First-principles data

1. HoIr2P2 [I4/mmm, #139]: r²SCAN volume per atom 15 Å³/atom
2. Be6BPO4N4 [P-42m, #111]: HSE calculated VBM–CBM gap 5.4 eV
3. Mg8MoCd7AlSn15As32 [P-4, #81], (120) face: r²SCAN+rVV10 surface formation energy 0.8 J m⁻²
4. MgWMoN4H2 [P3m1]: r²SCAN+rVV10 ΔEf -0.8 eV atom⁻¹